Calculated properties

Calculations on a surface Ga atom (bonded to 4 O; 0.5 Å below the adsorbate-free surface's top heavy atom) beside reacted BCl3 (split into BCl2 (on Ga and O) and Cl (on Ga)) on pristine β-Ga2O3(010) (coverage 0.73 per nm²) with PBEsol ΔSCF on r2SCAN+rVV10 geometries (remark: its lab check passed, but had no case like this; the surface is metastable, as it has a lower form; other products may be lower) yield a Ga 2p3/2 CLS relative to the substrate component of 0.83 eV.
Calculations on a surface Ga atom (bonded to 3 N, and to Cl of the adsorbate; 0.1 Å below the adsorbate-free surface's top heavy atom; Ga-N 1.89 to 1.99 Å, Ga-adsorbate Cl 2.25 Å; one of 2 alike) beside intact adsorbed TaCl5 on clean GaN(10-10) (coverage 1.01 per nm²) with r2SCAN ΔSCF on r2SCAN+rVV10 geometries (remark: its lab check passed, but had no case like this; partly dissociated, with a bond stretched by over 18%) yield a Ga 2p3/2 CLS relative to the substrate component of 0.94 eV, an initial-state contribution to the Ga 2p3/2 core-level shift relative to the substrate peak of 0.89 eV and a screening component of the substrate-referenced gallium 2p3/2 binding-energy shift of 0.05 eV.